Calculated properties

Au2CsK (P-6m2) by r²SCAN+rVV10 => width of the hyperbolic energy window 0.49 eV, metric chroma (C*) 11, CIE 1976 lightness (L*) 62, a* (CIE 1976 L*a*b*) 6, yellowness (b*) 10, smallest eigenvalue of the plasma frequency tensor 1.46 eV